rutile VO2 [P42/mnm], spins alternating (110) planes; r²SCAN (remark: doubtful: it includes the strain energy of another functional's geometry); energy relative to the ferromagnetic start: 83.39 meV per V atom
VWO5 [Pmn21], without spin polarization; PBE+U (remark: doubtful: it includes the strain energy of another functional's geometry); energy relative to the ferromagnetic start: 879.7 meV per V atom
SrV2C2 [P4mm], without spin polarization; RPBE (remark: doubtful: it includes the strain energy of another functional's geometry); energy relative to the ferromagnetic start: 4.92 meV per V atom
AuVO2 [R-3m], no spin; GGA-PBEsol (remark: doubtful: it includes the strain energy of another functional's geometry); energy relative to the ferromagnetic start: 49.97 meV per V atom